| Compound | Symmetry | Theory | Result |
|---|---|---|---|
| ZrCoNiAl | F-43m | r²SCAN | largest atomic moment 1.47 μB; magnetisation 0.41 T; size of the spin polarisation at Fermi level 91 %; lead of parallel spins over the best other order 31 meV per magnetic atom |
| Fe$_{3}$Pd$_{2}$Au | C2/m | r²SCAN | net moment 1.65 μB per atom |
| Zr2CoGa8 | P4/mmm | r²SCAN | energy of formation -0.44 eV per atom |
| Ti$_{2}$SnO$_{6}$ | Pbcn | HSE06 | energy of formation -2.66 eV per atom |